Relaxed structures from a DFT study of an O vacancy near the interface of HfO2/SiO2 on Si(001) (model 2)

They can include metastable forms and reference structures, such as a clean host or a free molecule. Learned potentials proposed many of the starting structures, and made any amorphous part.

A periodic cell (H4Hf33O129Si122, charge +2), relaxed in r2SCAN:
288
Lattice="10.8885 0 0 0 10.8885 0 -0.2638 -0.329 39.0348" pbc="T T T"
O 7.945 7.982 0.202
O 2.721 8.044 0.263
O 2.657 2.575 0.359
Si 9.021 9.17 0.533
Si 7.351 1.617 0.599
Si 1.638 6.865 0.595
Si 1.564 1.418 0.704
Si 8.966 3.439 0.682
Si 6.825 6.877 0.654
Si 3.828 9.174 0.702
Si 3.743 3.708 0.785
Si 10.766 8.013 1.74
Si 5.462 2.505 1.848
Si 10.757 2.533 1.938
Si 8.018 5.228 1.893
Si 2.662 10.716 2.016
Si 8.086 10.758 2.03
Si 2.616 5.302 2.08
Si 5.353 8.033 2.068
Si 9.447 6.627 3.184
Si 1.21 9.337 3.245
Si 4.081 1.191 3.288
Si 1.196 3.93 3.327
Si 6.685 3.912 3.304
Si 9.508 1.15 3.369
Si 4.016 6.631 3.393
Si 6.692 9.429 3.374
Si 2.653 2.563 4.63
Si 8.102 7.994 4.625
Si 8.086 2.553 4.659
Si 5.359 5.246 4.723
Si 10.751 5.307 4.674
Si 2.592 8.011 4.661
Si 10.83 10.675 4.717
Si 5.341 10.75 4.755
Si 1.313 1.187 6.01
Si 9.418 3.925 6.029
Si 1.252 6.645 6.023
Si 6.736 6.64 6.011
Si 9.437 9.336 6.042
Si 3.954 9.361 6.04
Si 6.73 1.221 6.052
Si 3.976 3.909 6.053
Si 5.367 2.571 7.422
Si 10.817 2.553 7.364
Si 2.615 5.291 7.401
Si 8.07 5.287 7.405
Si 5.345 7.989 7.378
Si 10.797 7.988 7.417
Si 2.626 10.727 7.422
Si 8.075 10.72 7.402
Si 4.008 1.194 8.746
Si 9.447 1.207 8.735
Si 1.261 3.921 8.743
Si 6.706 9.344 8.738
Si 6.722 3.944 8.782
Si 3.982 6.649 8.765
Si 9.429 6.633 8.762
Si 1.261 9.358 8.771
Si 2.653 2.572 10.089
Si 8.127 2.593 10.131
Si 5.347 5.299 10.145
Si 10.776 5.264 10.121
Si 8.065 7.993 10.126
Si 5.355 10.709 10.101
Si 10.753 10.701 10.117
Si 2.629 8.015 10.156
Si 1.258 1.2 11.37
Si 6.751 1.184 11.395
Si 4.005 3.912 11.483
Si 1.219 6.634 11.465
Si 6.719 6.651 11.508
Si 4.01 9.386 11.508
Si 9.39 9.35 11.512
Si 9.461 3.952 11.564
Si 2.58 -0.102 12.781
Si 0.011 2.529 12.828
Si 5.432 2.513 12.778
Si 2.595 5.285 12.802
Si 8.041 5.308 12.945
Si 10.732 7.958 12.879
Si 5.408 8.051 12.89
Si 8.026 10.755 12.857
Si 9.484 1.193 14.129
Si 3.959 1.268 14.102
Si 3.994 6.638 14.109
Si 1.25 9.379 14.105
Si 1.371 3.857 14.236
Si 6.715 3.83 14.253
Si 6.656 9.496 14.331
Si 9.336 6.705 14.373
Si 4.957 4.922 15.346
Si 10.534 4.937 15.401
Si 2.79 8.181 15.393
Si 3.39 3.137 15.457
Si 10.646 10.555 15.468
Si 8.362 2.664 15.565
Si 4.862 10.559 15.575
Si 8.27 8.479 15.728
O 9.414 3.865 15.902
O 3.861 9.308 15.909
O 9.523 9.484 16.021
H 0.409 0.305 16.642
O 0.453 5.336 16.726
O 2.052 7.484 16.651
H 5.264 5.277 16.759
O 8.028 1.894 16.95
O 5.032 0.428 17.005
O 3.789 2.734 17.014
O 7.542 8.335 17.192
Si 1.173 6.483 17.556
Si 4.634 1.706 17.947
O -0.012 7.344 18.221
Si 7.593 1.467 18.466
O 2.143 5.647 18.546
O 7.534 10.72 18.505
O 6.074 2.089 18.617
Si 7.565 9.11 18.637
O 3.866 7.481 19.088
O 3.568 1.513 19.171
O 8.901 8.644 19.418
O 4.196 10.004 19.424
O 6.322 8.526 19.52
O 8.648 2.036 19.55
Si 10.332 7.909 19.628
Si 3.074 6.214 19.729
Si 4.749 8.568 19.899
O 4.2 5.203 20.245
Si 3.629 0.351 20.27
O 0.58 8.783 20.297
O 10.456 3.827 20.567
O 9.943 6.611 20.584
Si 9.647 2.417 20.816
O 6.806 5.811 20.783
O 2.019 6.58 20.93
O 2.219 -0.114 20.963
O 10.732 1.173 21.003
Si 5.432 5.135 21.292
O 4.248 8.391 21.448
O 4.57 0.724 21.512
O 5.577 3.581 21.672
Hf 1.946 8.527 21.748
O 6.977 10.493 21.724
Hf 0.253 5.253 21.838
Hf 8.264 6.709 21.751
Si 1.009 0.56 21.935
O 8.764 2.465 22.184
O 9.109 8.661 22.233
Si 5.691 0.248 22.532
O 6.824 7.982 22.651
Si 7.708 9.382 22.669
O 0.661 10.033 22.702
O 5.087 5.78 22.802
O 1.674 1.589 22.941
O 9.218 5.445 22.853
O 0.567 7.379 22.987
O 0.013 3.706 23.053
O 2.042 5.042 23.136
O 6.095 1.517 23.471
Hf 5.418 3.55 23.612
Hf 4.921 7.743 23.633
O 2.916 8.218 23.55
O 5.393 10.008 23.692
Hf 9.13 3.346 23.925
Hf 10.37 8.887 24.05
Hf 1.634 3.207 24.127
O 8.145 10.075 24.067
O 3.697 2.808 24.308
O 7.209 4.006 24.276
Hf 1.958 6.58 24.483
O 8.946 7.738 24.985
Hf 6.704 0.397 25.23
O -0.116 2.429 25.211
O 3.82 6.546 25.179
O 8.277 1.874 25.27
O 6.148 7.517 25.283
O 0.644 5.236 25.351
O 0.09 10.273 25.43
O 0.654 7.843 25.631
O 5.227 4.363 25.86
O 9.102 4.489 25.927
O 2.06 3.356 26.148
Hf 9.969 6.348 26.12
O 5.847 1.941 26.173
Hf 9.819 0.847 26.285
Hf 3.933 2.718 26.404
Hf 7.182 3.601 26.398
Hf 7.501 8.563 26.446
O 5.731 10.028 26.443
O 8.233 10.486 26.543
Hf 5.17 6.283 26.747
Hf 0.23 3.722 27.02
O 3.328 0.931 27.223
O 3.115 8.758 27.248
Hf 1.222 9.449 27.159
O 6.853 5.239 27.535
O 8.962 7.552 27.494
O 9.736 2.333 27.684
O 6.259 7.77 27.835
O 0.071 0.064 27.895
O -0.168 5.566 27.869
Hf 4.519 10.11 28.122
O 7.259 2.809 28.312
O 3.876 3.449 28.311
O 3.833 6.174 28.25
O 1.113 2.728 28.527
O 0.756 8.036 28.488
Hf 2.87 1.828 29.138
O 6.488 10.111 29.082
Hf 2.744 7.707 29.247
O 2.341 10.089 29.189
Hf 9.939 7.13 29.277
O 4.623 0.839 29.404
Hf 10.503 1.383 29.44
Hf 7.184 4.505 29.518
Hf 6.607 1.279 29.559
O 8.612 0.77 29.653
O 4.46 8.612 29.652
O 8.905 5.441 29.765
Hf 6.405 8.109 29.868
Hf 4.131 4.739 29.979
O 5.939 6.031 30.002
O 8.549 8.408 30.077
O 5.661 3.213 30.251
O 1.482 1.245 30.486
O 2.735 6.029 30.528
O 2.898 3.243 30.777
O 10.493 10.447 30.798
O -0.137 6.447 31.028
O 10.499 2.85 31.05
O 1.826 8.218 31.077
Hf 1.63 10.192 31.171
Hf 8.507 10.283 31.214
O 7.85 3.812 31.381
O 6.968 1.107 31.505
Hf 9.696 4.7 31.57
O 6.754 9.139 31.674
Hf 1.399 2.711 32.008
O 4.861 4.751 32.114
O 3.369 10.388 32.067
Hf 1.545 6.509 32.181
Hf 6.111 2.874 32.297
O 0.853 4.587 32.494
O 5.213 7.476 32.662
O 1.121 0.74 32.902
O 4.627 1.66 32.874
Si 4.529 6.027 33.13
Si 6.128 8.742 33.131
O 8.831 10.325 33.189
Si 4.175 0.17 33.282
O 9.042 5.434 33.263
O 0.781 7.517 33.684
O 5.324 10.005 33.75
O 6.549 3.368 34.149
O 7.363 8.412 34.15
Si 1.651 0.929 34.418
O 1.552 2.627 34.383
O 5.424 5.758 34.473
Si 8.536 9.501 34.546
O 3.139 0.361 34.566
Si 9.212 5.188 34.835
O 10.139 3.838 35.02
Si 6.332 4.597 35.146
Si 0.068 7.63 35.118
O 9.933 8.885 35.129
Si 0.761 3.582 35.513
O 10.037 6.371 35.541
O 0.726 0.405 35.628
O 7.804 5.094 35.613
O 1.61 4.919 35.746
O 7.923 10.362 35.802
O 1.301 7.557 36.21
O 5.492 4.265 36.495
Si 1.907 6.154 36.77
O 0.707 2.682 36.862
Si 0.214 1.14 36.982
O 3.524 6.174 36.951
O 9.503 1.087 37.114
Si 8.348 -0.04 37.268
Si 4.68 5.184 37.529
O 7.108 0.64 38.102
O 1.141 5.819 38.183
O 8.995 9.632 38.162
O 0.848 0.458 38.304
H 9.083 3.515 38.34
O 5.742 6.071 38.377
O 3.948 4.111 38.476
H 4.186 9.426 38.521

A periodic cell (H4Hf33O129Si122, charge +2), relaxed in r2SCAN:
288
Lattice="10.8885 0 0 0 10.8885 0 -0.2638 -0.329 39.0348" pbc="T T T"
O 8.013 7.98 0.099
O 2.762 2.597 0.24
O 2.715 8.096 0.189
Si 9.079 9.158 0.541
Si 7.407 1.624 0.638
Si 3.879 3.726 0.623
Si 1.659 6.906 0.593
Si 6.899 6.859 0.556
Si 1.68 1.463 0.726
Si 9.03 3.438 0.692
Si 3.856 9.191 0.667
Si 10.811 8.024 1.742
Si 5.519 2.539 1.807
Si 10.848 2.547 1.919
Si 8.074 5.245 1.855
Si 2.729 5.306 1.948
Si 5.413 8.017 1.962
Si 2.741 10.737 2.01
Si 8.153 10.747 2.016
Si 9.499 6.63 3.177
Si 1.275 9.352 3.234
Si 9.59 1.149 3.347
Si 4.159 1.215 3.277
Si 6.749 3.927 3.28
Si 1.306 3.956 3.271
Si 4.09 6.628 3.327
Si 6.739 9.408 3.331
Si 2.723 2.577 4.596
Si 8.157 2.553 4.613
Si 10.838 5.309 4.624
Si 2.668 8.002 4.606
Si 8.151 7.997 4.594
Si 5.416 5.257 4.684
Si 0.009 10.682 4.702
Si 5.41 10.744 4.712
Si 1.383 1.197 5.988
Si 6.803 1.216 6.019
Si 4.042 3.915 6.031
Si 9.495 3.923 5.99
Si 6.795 6.64 5.989
Si 1.324 6.65 5.992
Si 9.493 9.337 6.02
Si 4.017 9.357 6.007
Si -0.009 2.552 7.332
Si 5.402 7.988 7.345
Si 5.434 2.564 7.38
Si 2.674 5.291 7.369
Si 8.138 5.28 7.361
Si -0.026 7.987 7.377
Si 2.691 10.722 7.385
Si 8.135 10.721 7.373
Si 4.072 1.188 8.72
Si 9.51 1.203 8.715
Si 1.323 3.916 8.722
Si 4.04 6.646 8.742
Si 9.496 6.627 8.729
Si 6.764 9.341 8.715
Si 1.319 9.36 8.747
Si 6.786 3.938 8.753
Si 2.71 2.559 10.057
Si 8.186 2.587 10.101
Si -0.058 5.256 10.089
Si 5.401 5.287 10.109
Si 2.685 8.012 10.126
Si 8.131 7.983 10.083
Si 5.412 10.701 10.072
Si 10.811 10.696 10.091
Si 1.313 1.194 11.362
Si 6.811 1.173 11.375
Si 1.274 6.624 11.44
Si 4.06 3.896 11.461
Si 9.52 3.944 11.546
Si 6.782 6.64 11.47
Si 9.447 9.337 11.49
Si 4.065 9.381 11.49
Si 5.486 2.494 12.748
Si 0.064 2.528 12.814
Si 2.646 5.269 12.771
Si 10.782 7.942 12.849
Si 5.477 8.038 12.842
Si 8.086 10.741 12.829
Si 2.627 10.77 12.76
Si 8.086 5.29 12.91
Si 9.537 1.178 14.121
Si 4.008 1.258 14.089
Si 4.066 6.62 14.058
Si 1.297 9.352 14.098
Si 6.766 3.807 14.235
Si 1.407 3.873 14.244
Si 9.373 6.69 14.349
Si 6.707 9.485 14.313
Si 5 4.899 15.313
Si 2.874 8.157 15.33
Si 3.424 3.125 15.423
Si 10.554 4.937 15.393
Si 10.688 10.53 15.45
Si 8.409 2.648 15.545
Si 4.915 10.541 15.533
Si 8.313 8.465 15.697
O 9.459 3.843 15.925
O 3.919 9.288 15.902
O 9.553 9.478 16.049
H 0.451 0.273 16.633
O 2.211 7.401 16.621
H 5.296 5.256 16.733
O 0.381 5.395 16.775
O 5.087 0.372 17.013
O 8.076 1.891 16.973
O 3.818 2.705 17.005
O 7.599 8.321 17.216
Si 1.215 6.521 17.499
Si 4.659 1.666 17.902
O 0.116 7.543 18.136
Si 7.609 1.456 18.454
O 6.084 2.039 18.637
O 2.072 5.675 18.6
Si 7.59 9.095 18.631
O 7.627 10.7 18.577
O 3.593 1.461 19.151
O 3.966 7.36 19.174
O 8.853 8.49 19.532
O 4.137 9.919 19.485
O 8.608 2.036 19.613
Si 10.414 7.925 19.562
O 6.358 8.551 19.594
Si 3.05 6.154 19.764
Si 4.774 8.518 19.944
Si 3.634 0.335 20.267
O 4.078 5.058 20.339
O 10.058 6.572 20.436
O 0.562 8.818 20.368
O 10.476 3.698 20.742
O 6.657 5.854 20.705
Si 9.619 2.304 20.863
O 2.235 -0.099 21.031
O 10.671 1.029 20.994
O 2.038 6.603 20.984
Si 5.378 5.085 21.297
Hf 8.192 6.899 21.362
O 4.575 0.727 21.517
O 4.261 8.366 21.509
Hf 1.979 8.511 21.748
O 5.64 3.563 21.756
Hf 0.101 5.275 21.846
Si 0.972 0.52 21.948
O 6.981 10.57 21.923
O 8.797 2.316 22.287
O 9.057 8.768 22.326
O 9.039 5.661 22.541
Si 5.612 0.269 22.623
O 6.766 7.969 22.598
O 5.032 5.73 22.836
Si 7.612 9.359 22.801
O 0.702 10.005 22.776
O 1.478 1.665 22.941
O 0.552 7.331 23.013
O 1.974 4.981 23.172
O 10.662 3.986 23.368
O 5.934 1.519 23.635
Hf 4.9 7.718 23.619
O 2.901 8.144 23.59
Hf 5.338 3.628 23.675
O 5.26 9.993 23.737
Hf 8.974 3.194 24.022
Hf 10.362 8.78 23.988
Hf 1.485 3.213 24.183
O 7.874 9.867 24.328
O 3.609 2.884 24.382
O 7.129 3.958 24.439
Hf 1.957 6.504 24.495
O 8.963 7.615 24.974
O 10.621 2.348 25.271
O 3.785 6.476 25.276
O 6.136 7.452 25.291
Hf 6.526 0.345 25.351
O 8.138 1.786 25.392
O -0.084 10.191 25.43
O 0.71 5.192 25.534
O 0.655 7.792 25.654
O 5.194 4.302 26.007
O 9.041 4.427 26.041
O 1.915 3.15 26.214
Hf 9.96 6.27 26.154
Hf 9.701 0.764 26.351
O 5.782 1.87 26.45
Hf 7.557 8.517 26.362
Hf 3.835 2.663 26.454
O 5.588 9.92 26.494
Hf 7.11 3.532 26.582
O 8.1 10.463 26.708
Hf 5.211 6.261 26.774
Hf 1.099 9.364 27.048
Hf 0.127 3.632 27.101
O 3.239 0.853 27.243
O 3.001 8.764 27.307
O 9.037 7.588 27.464
O 6.762 5.176 27.733
O 9.604 2.249 27.778
O 0.04 -0.007 27.903
O 6.404 7.685 27.871
O 10.613 5.495 27.966
Hf 4.435 10.142 28.173
O 3.687 3.361 28.359
O 4.036 6.151 28.418
O 0.724 8.087 28.522
O 1.014 2.623 28.608
O 7.103 2.859 28.617
O 6.423 10.121 29.074
Hf 2.745 1.622 29.195
Hf 2.703 7.65 29.156
Hf 9.918 7.092 29.283
O 2.481 10.3 29.339
O 4.661 0.975 29.402
Hf 10.468 1.28 29.494
Hf 6.642 1.166 29.628
O 4.453 8.569 29.591
O 8.61 0.614 29.775
Hf 6.977 4.575 29.751
O 8.721 5.526 29.849
Hf 6.443 8.233 29.845
Hf 3.623 4.634 29.937
O 2.044 5.852 29.954
O 8.541 8.414 30.07
O 1.358 1.153 30.6
O 5.354 3.772 30.731
O 10.566 10.237 30.843
O 2.723 3.112 30.85
O 6.062 6.352 30.891
O 2.054 8.16 31.037
O 10.379 2.746 31.098
O 10.655 6.516 31.08
Hf 1.718 10.128 31.29
Hf 8.633 10.148 31.303
O 7.835 3.689 31.356
Hf 9.677 4.683 31.519
O 6.869 1.097 31.566
O 6.752 9.133 31.74
O 3.698 5.789 31.925
Hf 1.57 6.414 32.016
Hf 1.241 2.603 32.102
O 3.455 10.407 32.164
Si 5.221 6.189 32.348
O 0.793 4.547 32.412
Hf 6.211 2.778 32.455
O 4.568 1.77 32.935
O 1.132 0.627 32.994
O 9.021 5.369 33.183
O 5.242 7.583 33.154
O 8.885 10.446 33.226
O 5.862 5.019 33.315
Si 6.219 8.883 33.276
Si 4.21 0.258 33.38
O 0.919 7.424 33.57
O 5.45 10.19 33.829
O 7.501 8.511 34.195
O 6.764 2.985 34.336
O 1.495 2.615 34.372
Si 1.654 0.915 34.509
O 3.17 0.414 34.647
Si 8.682 9.595 34.597
Si 9.24 5.216 34.769
Si 6.422 4.47 34.855
O 10.154 3.885 35.029
Si 0.175 7.635 35.001
O 10.123 8.948 34.967
O 7.76 5.17 35.411
O 10.035 6.449 35.387
Si 0.774 3.614 35.551
O 0.733 0.411 35.699
O 1.637 4.949 35.727
O 8.081 10.416 35.84
O 5.28 4.673 35.947
O 1.358 7.569 36.111
Si 1.916 6.192 36.787
O 0.752 2.71 36.875
O 3.519 6.257 36.991
Si 0.257 1.168 37.072
O 9.553 1.154 37.18
Si 8.426 -0.004 37.352
Si 4.733 5.246 37.381
O 7.15 0.65 38.111
O 1.098 5.882 38.146
O 4.155 4 38.223
O 5.9 5.998 38.202
O 9.095 9.647 38.166
O 0.931 0.464 38.332
H 9.112 3.512 38.336
H 4.195 9.452 38.477

A periodic cell (H4Hf33O129Si122, charge +2), relaxed in HSE06:
288
Lattice="10.8885 0 0 0 10.8885 0 -0.2638 -0.329 39.0348" pbc="T T T"
O 8.04 7.979 0.191
O 2.793 8.024 0.264
O 2.749 2.572 0.368
Si 9.107 9.164 0.585
Si 7.429 1.617 0.672
Si 1.716 6.858 0.679
Si 6.939 6.873 0.695
Si 3.894 9.157 0.746
Si 1.666 1.419 0.77
Si 9.045 3.424 0.761
Si 3.827 3.7 0.833
Si 10.84 8.005 1.774
Si 5.538 2.506 1.879
Si 8.101 5.226 1.937
Si 10.848 2.514 1.982
Si 2.701 5.285 2.12
Si 5.435 8.013 2.075
Si 2.743 10.702 2.053
Si 8.163 10.741 2.058
Si 9.527 6.622 3.229
Si 4.16 1.184 3.324
Si 6.761 3.905 3.34
Si 1.286 9.325 3.283
Si 9.589 1.13 3.404
Si 1.272 3.918 3.372
Si 4.104 6.618 3.426
Si 6.76 9.414 3.402
Si 2.728 2.549 4.647
Si 8.17 7.986 4.639
Si 8.163 2.536 4.667
Si 5.431 5.232 4.747
Si 10.825 5.294 4.697
Si 2.671 7.993 4.671
Si 0.014 10.658 4.742
Si 5.412 10.733 4.769
Si 1.386 1.173 6.029
Si 9.485 3.909 6.047
Si 1.327 6.634 6.04
Si 6.808 6.628 6.029
Si 6.803 1.207 6.064
Si 4.045 3.893 6.075
Si 4.021 9.346 6.058
Si 9.502 9.321 6.064
Si -0.005 2.535 7.362
Si 5.436 2.551 7.42
Si 2.679 5.274 7.401
Si 8.134 5.268 7.405
Si -0.022 7.972 7.416
Si 5.408 7.971 7.375
Si 2.691 10.709 7.425
Si 8.138 10.706 7.402
Si 4.072 1.177 8.748
Si 9.509 1.191 8.735
Si 1.324 3.902 8.744
Si 6.766 9.327 8.736
Si 6.782 3.928 8.785
Si 4.042 6.632 8.764
Si 9.497 6.614 8.758
Si 1.32 9.346 8.776
Si 2.711 2.55 10.074
Si 8.189 2.577 10.114
Si -0.056 5.241 10.104
Si 5.395 5.276 10.128
Si 2.687 7.997 10.14
Si 8.13 7.973 10.097
Si 5.412 10.686 10.085
Si 10.806 10.684 10.104
Si 1.308 1.186 11.362
Si 6.811 1.163 11.374
Si 1.274 6.613 11.444
Si 4.055 3.887 11.473
Si 6.777 6.631 11.472
Si 9.443 9.328 11.497
Si 4.063 9.369 11.494
Si 9.519 3.932 11.554
Si 5.485 2.483 12.74
Si 2.622 10.76 12.747
Si 0.063 2.517 12.812
Si 2.641 5.261 12.772
Si 10.779 7.931 12.841
Si 5.474 8.028 12.839
Si 8.082 10.734 12.824
Si 8.079 5.282 12.899
Si 4.062 6.613 14.048
Si 4.001 1.249 14.065
Si 9.533 1.169 14.11
Si 1.291 9.348 14.079
Si 6.761 3.801 14.214
Si 1.399 3.866 14.235
Si 9.364 6.681 14.327
Si 6.699 9.479 14.296
Si 4.994 4.886 15.287
Si 2.865 8.154 15.306
Si 3.415 3.118 15.387
Si 10.539 4.93 15.371
Si 10.682 10.519 15.431
Si 8.4 2.646 15.516
Si 4.903 10.533 15.505
Si 8.307 8.455 15.665
O 9.445 3.839 15.897
O 3.911 9.281 15.873
O 9.549 9.461 16.011
H 0.441 0.253 16.62
O 2.183 7.399 16.582
H 5.291 5.235 16.707
O 0.354 5.399 16.749
O 8.051 1.887 16.93
O 5.072 0.373 16.975
O 3.805 2.702 16.965
O 7.591 8.313 17.177
Si 1.191 6.525 17.464
Si 4.644 1.665 17.861
O 0.097 7.551 18.096
Si 7.59 1.45 18.409
O 7.612 10.696 18.525
O 6.068 2.033 18.593
O 2.053 5.673 18.552
Si 7.566 9.094 18.585
O 3.572 1.464 19.102
O 3.945 7.364 19.098
O 4.094 9.918 19.413
Si 10.385 7.931 19.515
O 8.818 8.485 19.495
O 6.322 8.563 19.529
O 8.593 2.03 19.556
Si 3.034 6.167 19.706
Si 4.74 8.524 19.872
Si 3.608 0.33 20.207
O 4.066 5.08 20.278
O 0.517 8.836 20.318
O 10.032 6.578 20.381
O 10.439 3.708 20.67
O 6.647 5.859 20.657
Si 9.605 2.307 20.799
O 10.673 1.049 20.922
O 2.018 6.626 20.913
O 2.212 -0.102 20.972
Si 5.361 5.098 21.238
Hf 8.174 6.909 21.319
O 4.226 8.371 21.432
O 4.553 0.709 21.451
O 5.608 3.573 21.681
Hf 1.952 8.527 21.678
Hf 0.07 5.274 21.785
Si 0.957 0.534 21.887
O 6.954 10.564 21.884
O 8.788 2.29 22.221
O 9.018 8.784 22.308
O 9.041 5.686 22.491
O 6.734 7.964 22.544
Si 5.577 0.254 22.566
O 0.675 10.027 22.72
O 5.01 5.73 22.774
Si 7.563 9.355 22.77
O 1.476 1.672 22.874
O 0.528 7.352 22.951
O 1.926 4.994 23.1
O 10.639 3.955 23.282
O 2.86 8.157 23.506
O 5.891 1.509 23.565
Hf 5.316 3.63 23.597
Hf 4.858 7.735 23.557
O 5.212 9.976 23.665
Hf 10.355 8.8 23.936
Hf 8.972 3.156 23.957
Hf 1.458 3.22 24.116
O 3.578 2.929 24.323
O 7.129 3.944 24.32
O 7.788 9.856 24.301
Hf 1.916 6.522 24.418
O 8.944 7.642 24.93
O 10.608 2.336 25.211
O 3.738 6.546 25.202
O 6.069 7.504 25.241
Hf 6.489 0.389 25.31
O 8.124 1.793 25.357
O 0.666 5.197 25.438
O -0.118 10.183 25.412
O 0.621 7.787 25.593
O 5.16 4.416 25.87
O 9.025 4.436 25.963
Hf 9.937 6.275 26.082
O 1.893 3.185 26.151
Hf 9.685 0.771 26.337
O 5.719 1.985 26.278
Hf 7.533 8.54 26.271
Hf 3.83 2.818 26.395
Hf 7.074 3.602 26.438
O 5.5 10.069 26.486
Hf 5.104 6.347 26.742
O 8.072 10.469 26.653
Hf 0.122 3.652 27.038
Hf 1.037 9.325 27.045
O 2.953 8.896 27.281
O 3.279 1.075 27.353
O 8.971 7.556 27.42
O 6.72 5.223 27.602
O 9.677 2.254 27.733
O 6.328 7.778 27.763
O 0.034 -0.004 27.889
O 10.619 5.52 27.882
Hf 4.368 10.248 28.179
O 3.789 3.638 28.306
O 3.772 6.304 28.313
O 7.189 2.83 28.39
O 0.693 7.994 28.49
O 1.029 2.753 28.602
O 6.414 10.2 29.081
Hf 2.877 2.03 29.201
Hf 9.863 7.082 29.209
Hf 2.671 7.881 29.314
O 2.402 10.065 29.384
O 4.578 0.958 29.499
Hf 10.52 1.347 29.476
Hf 6.588 1.279 29.595
Hf 7.093 4.534 29.562
O 4.477 8.655 29.608
O 8.597 0.785 29.744
Hf 6.422 8.213 29.738
O 8.84 5.4 29.794
Hf 4.074 4.923 29.968
O 8.552 8.464 30.014
O 5.903 6.12 30.1
O 5.537 3.362 30.367
O 1.544 1.303 30.547
O 2.81 6.243 30.725
O 2.834 3.447 30.809
O 10.518 10.518 30.835
O 10.474 2.815 31.124
O 10.542 6.479 31.081
O 1.574 8.298 31.067
Hf 8.561 10.261 31.243
Hf 1.662 10.264 31.282
O 7.763 3.8 31.425
O 6.905 1.109 31.558
Hf 9.612 4.633 31.611
O 6.774 9.068 31.691
Hf 1.403 2.756 32.068
Hf 1.308 6.574 32.098
O 3.397 10.214 32.221
Hf 6.076 2.794 32.337
O 4.827 4.909 32.37
O 0.805 4.627 32.465
O 4.472 1.682 32.792
O 1.216 0.79 32.968
O 5.17 7.61 32.992
Si 5.378 6.071 33.243
Si 6.227 8.898 33.21
O 8.883 10.31 33.204
Si 4.178 0.184 33.324
O 9.001 5.275 33.362
O 0.9 7.451 33.766
O 5.478 10.198 33.762
O 6.537 3.246 34.194
O 7.426 8.48 34.206
O 1.756 2.66 34.414
Si 1.751 0.969 34.495
O 6.174 5.812 34.546
O 3.223 0.359 34.644
Si 8.644 9.534 34.614
Si 9.368 5.035 34.913
O 10.397 3.783 34.958
O 10.028 8.842 35.106
Si 0.145 7.579 35.192
Si 6.593 4.39 35.308
O 10.075 6.325 35.539
Si 0.974 3.583 35.584
O 0.796 0.454 35.659
O 8.089 4.645 35.817
O 1.759 4.952 35.787
O 8.072 10.403 35.847
O 1.36 7.531 36.273
O 5.501 4.286 36.458
O 0.866 2.687 36.906
Si 2.021 6.162 36.878
O 3.647 6.2 36.967
O 9.612 1.116 37.147
Si 0.319 1.158 37.062
Si 8.459 -0.013 37.356
Si 4.773 5.192 37.601
O 7.209 0.672 38.133
O 1.24 5.793 38.24
O 9.098 9.639 38.197
O 0.96 0.457 38.343
H 9.145 3.485 38.408
O 5.9 6.028 38.372
O 4.026 4.111 38.495
H 4.235 9.412 38.554
